reaction chd* → cyclo[CH2CHCHCHCHCH]* + H* on Ir(111) precovered with 1.9 (Cp) per nm², 1.61 nm² cell, chd: 1,3-cyclohexadiene; RPBE//rev-vdW-DF2 (remark: the layer has a lower arrangement that the search missed); transition-state energy relative to the adsorbed reactant: 0.78 eV